With RPBE on r²SCAN geometries, we obtain for a recoiling S atom in WS2 (2H polytype, bonded to 3 W, 150-atom cell at 0 K, at r2SCAN+rVV10's lattice, kicked about 3° off [0001], 47° from pointing at a bonded neighbour, on a line that passes 0.2 Å from the S atom 3.1 Å ahead, one trajectory after a recoil of 35.7 eV) (remark: not checked against measurements) an energy stored in the relaxed damage of 6.38 eV.
With PBE0-D3(BJ) on r²SCAN+rVV10 geometries, we obtain for the reaction Si-O + NH3 → Si-NH2 + H-O of one molecule with one Si-O bond in Hf₂Si₂O₅N₂ (amorphous) (mean over 3 typical bonds) (remark: barely checked against measurements; a learned potential made the glass; probably about 0.2 eV too low, to judge by coupled cluster on molecules; the search is unsure in glasses with a metal; a higher saddle may lie on the way; at some sites a higher saddle may lie on the way; at some sites it includes a lasting rearrangement of the glass) a transition-state energy (relative to the free gas and the empty glass) of 2.63 eV.
Calculations on an O atom (bonded to 1 In and 2 Zn; to 1 In and 3 Zn without the defect; 1.53 Å from the defect) at interstitial H (charge -1; as a hydroxyl; nearest metals Zn at 2.3 Å, Zn at 2.5 Å, Zn at 2.7 Å, In at 2.7 Å and In at 2.7 Å) in amorphous In-Zn oxide (In:Zn = 1:3) with r2SCAN meta-GGA (remark: not checked against measurements; a learned potential made the glass; it may ionize in a larger cell; metals trap two of the electrons, and in HSE06 such forms are almost never as stable as charge +1; without the cell's charged background, about 0.2 eV higher per unit of positive charge; with the core hole its sign may differ) yield an initial-state O 1s binding-energy shift (relative to its element's mean in the defect-free film) of -0.16 eV and an initial-state O 1s binding-energy shift (relative to the same atom without the defect) of -1.08 eV.
Calculations on gaseous Zr(NMe2)3(SMe)⁻ (doublet, anion of: tris(dimethylamido)(methanethiolato)zirconium) with ωB97X-D3(BJ) yield a Hirshfeld charge on the Zr atom of 0.48 e, a least positive Hirshfeld charge on one dimethylamido ligand of -0.36 e, a most positive Hirshfeld charge on one dimethylamido ligand of -0.34 e, a Hirshfeld charge on the methanethiolato ligand of -0.42 e, a Hirshfeld spin population on the Zr atom of 0.73 and a Hirshfeld spin population on each dimethylamido ligand of 0.04.
With r²SCAN+rVV10//rev-vdW-DF2, we obtain for the reaction HfCpCl3* → HfCpCl2* + Cl* on Hf/N-terminated HfN(100) (remark: the same calculation in rev-vdW-DF2 missed its lab check) an activation barrier from the adsorbed reactant of 0.32 eV and an energy of the transition state relative to the gas-phase reactant of -3.74 eV.
With HISS, we obtain for Ru at the In position in bixbyite In₂O₃ [Ia-3] (on the In site with 6 O neighbours at a mean 2.18 Å, net spin 3 μB at charge +2 and 2 μB at charge +1) (remark: such values missed their lab check) an emission width at 0 K (electron capture at charge +2) of 0.48 eV.
With r²SCAN+rVV10, we obtain for the band of the antisymmetric N-C stretch of CH3 bonded to N (mixed with the rock of CH3 bonded to N; one mode per cell) at the reacting site before the step O-H* + (O)2Hf(C5H5)(NMe2)* → (O)3Hf(C5H5)* + HNMe2 (earlier: HfCp(NMe2)3 binds at O-H and loses NMe2 as HNMe2, then the grafted group loses NMe2 as HNMe2 to another O-H) on a-SiO₂ (4.1 OH/nm²) (1.5 nm² cell) (remark: not checked against measurements; one small patch, and a learned potential made the glass) an infrared intensity (per cell, field normal to the surface) of 1.3 km/mol.
With r²SCAN+rVV10//rev-vdW-DF2, we obtain for the HfSi(210) surface reaction SiCl₂F₂* → SiCl₂F* + F* (Si-terminated slab, cell edges b < c < a) (remark: not checked against measurements) a reaction energy (each species adsorbed separately) of -1.54 eV.
With PBEsol ΔSCF on r²SCAN+rVV10 geometries, we obtain for a C atom (bonded to 2 H and C, and to Si of the surface) of intact adsorbed C2H4 on bare (0001) face of beta-Si₃N₄ (coverage 0.67 per nm²) (remark: its lab check passed, but had no case like this; the surface is metastable, as it has a lower form) a core-level C 1s binding energy (from the vacuum level of the adsorbate-free surface, calibrated to one measured line) of 289.50 eV.
Calculations on a pair made of C at the B position and S at the N position in BN [F-43m] (charge +1, spin 1/2, about C3v symmetry, nucleus: C with 3 N at 1.46 Å and 1 S at 1.99 Å, part of the defect and with the most spin) with PBEsol on HSE06 geometries yield an isotropic ¹³C hyperfine coupling a of 63.8 MHz, an axial ¹³C hyperfine coupling b (A∥ = a + 2b) of 55.0 MHz and a net spin on the atom (in its Voronoi cell) of 0.409 electrons.
Calculations on gaseous PCl2(NHMe) (name: dichloro(methylamino)phosphine) with binary-encounter-Bethe (BEB) theory on G0W0 levels//ωB97X-D3(BJ) (remark: not checked against measurements) yield a total electron-impact ionization cross section at 100 eV of 15.2 Å², a total electron-impact ionization cross section at 200 eV of 11.7 Å², a total electron-impact ionization cross section at 500 eV of 6.73 Å² and a total electron-impact ionization cross section at 1000 eV of 4.04 Å².
With r2SCAN meta-GGA, we obtain for a Zn atom (bonded to 4 O; 3.24 Å from the defect) at an O vacancy holding two H (charge 0; as two H on metals; the missing O was bonded to 2 In and 2 Zn; nearest metals Zn at 1.9 Å, In at 2.4 Å, Zn at 2.6 Å, In at 2.8 Å and Zn at 3.0 Å) in amorphous In-Zn mixed oxide with a molar In-to-Zn ratio of 1:2 (remark: such values missed their lab check; a learned potential made the glass) a quadrupole coupling C_Q of ⁶⁷Zn of 23.3 MHz and a field-gradient asymmetry η of 0.59.
Calculations on Ta at the Ga position in corundum-type Ga₂O₃ (charge +2) with r²SCAN + T-matrix (remark: not checked against measurements; the defect's scattering is probably a little low; a charged defect's resonance can depend on the cell's size) yield a lowest resonant phonon-scattering frequency (sharp or broad, from the scattering phase shifts) of 2.9 THz.
Calculations on Si-O bond breaking by HF₂⁻ in the water-solvated Si(CH₃)₂(OH)-OSi(OH)₃ cluster model of a low-permittivity organosilicate (3 further explicit waters, etchant at 1 mol/L, associative path) with r²SCAN-D4/SMD//B3LYP-D4 (remark: this method missed its lab check) yield a Gibbs energy of the reactant complex relative to the separated reactants (25 °C) of -8.2 kJ/mol, a Gibbs energy of the first transition state relative to the separated reactants (Si-F forms, 25 °C) of 56.8 kJ/mol, a Gibbs energy of the intermediate relative to the separated reactants (adduct, 25 °C) of 46.4 kJ/mol and a Gibbs energy of the product complex relative to the separated reactants (25 °C) of -4.9 kJ/mol.
With r²SCAN+rVV10, we obtain for the reaction Si-O + NH3 → Si-NH2 + H-O of one molecule with one Si-O bond in La₂Si₂O₇ (amorphous) (at one 1.63 Å bond picked for a low transition state, with the attacked Si bonded to 4 O, and the leaving O to 1 Si and 2 La at angles of 100° and 130° to the bond, before the molecule comes) (remark: a learned potential made the glass) a Bader charge of the attacked Si of 3.22 e and a Bader charge of the leaving O of -1.53 e.
Calculations on an O vacancy near the interface of Al2O3 on As-terminated In0.5Ga0.5As(001) (2.8 Å into the amorphous Al2O3 from interface 1, the upper As-terminated (001) face of In0.5Ga0.5As against Al2O3, total charge 0, reaction: the O vacancy + H2 → 2 H on its cations) with r2SCAN meta-GGA (remark: one path at one site in one model; not checked against measurements) yield a forward barrier of 0.95 eV, a reverse barrier of 1.74 eV and a reaction energy (final less initial state) of -0.79 eV.
With DFT (PBEsol), we obtain for Ba-doped m-ZrO₂ (P21/c), 6.25 cat% Ba, with 3.12% compensating O vacancies (clamped to the polar phase's (001) plane at 0% biaxial strain, in its own lowest orientation, one quasi-random Zr30Ba2O62 cell) (remark: not checked against measurements) an energy relative to the polar Pca21 film of -22.5 meV per formula unit.
With DFT-LDA, we obtain for O-deficient t-ZrO₂ (P42/nmc) with 3.12% of O sites vacant and uncompensated (clamped to the polar phase's (001) plane at 0% biaxial strain, in its own lowest orientation, Zr32O62 cell) (remark: the same calculation in r2SCAN+rVV10 missed its lab check) an energy relative to the polar Pca21 film of 17.9 meV per formula unit.
With r2SCAN meta-GGA, we obtain for Pd-site Hf in amorphous Pd₈₀Si₂₀ (mean over sites) (remark: not checked against measurements; a learned potential made the glass; sites were chosen for an easy hop of the host's atom) a barrier to hop into a neighbouring Pd vacancy of 0.47 eV.
With CCSD(T)//ωB97X-D3(BJ), we obtain for the gas-phase ion-pair formation e⁻ + SiCl2(SMe) → SiCl2⁻ + SMe⁺ (rearranged) + e⁻ (remark: not checked against measurements) a thermochemical threshold energy at 0 K of 8.60 eV.
With r²SCAN+rVV10//rev-vdW-DF2, we obtain for CH₃OH* → CH₃O* + H* on Ru(0001) precovered with 2.0 CH₂CHCHCH₂/nm² (1.02 nm² cell) (remark: the same calculation in rev-vdW-DF2 missed its lab check on clean surfaces' barriers; it binds differently on the clean surface) an energy of the transition state less that on the clean surface, both relative to the gas of -0.04 eV.
Calculations on dissolved V in Mo3Si [Pm-3n] (rich limits set by the pure elements or spontaneous vacancies, ignoring other compounds) with r2SCAN meta-GGA (remark: this method missed its lab check) yield an equilibrium activation energy of diffusion by Mo vacancies, from its most stable site (Mo-rich) of 5.29 eV and an equilibrium activation energy of diffusion by Mo vacancies, from its most stable site (Si-rich) of 4.85 eV.
Calculations on Re on Ga's site in InGaZnO4 [P2/m] (Ga and Zn ordered in rows, charge +2, spin 1, about Cs symmetry, nucleus: Zn with 4 O at 1.93 to 2.07 Å, 3.29 Å from the atom with the most spin, mean of 2 alike) with DD-PBE0 on HSE06 geometries yield a quadrupole coupling eQVzz/h of ⁶⁷Zn of 14.6 MHz and a net spin on the atom (in its Voronoi cell) of 0.005 electrons.
With LAK on r²SCAN geometries, we obtain for an O atom (bonded to 4 In; 2.62 Å from the defect) at an O vacancy holding one H (charge +1; as H on metal; the missing O was bonded to 2 In and 2 Zn; nearest metals Zn at 1.5 Å, In at 2.2 Å, In at 2.3 Å, Zn at 2.3 Å and Zn at 3.4 Å) in non-crystalline In–Ga–Zn oxide with [In]:[Ga]:[Zn] = 3:1:1 (remark: such values missed their lab check; a learned potential made the glass; the sign means little, as η is near 1) a quadrupole coupling C_Q of ¹⁷O of 1.42 MHz.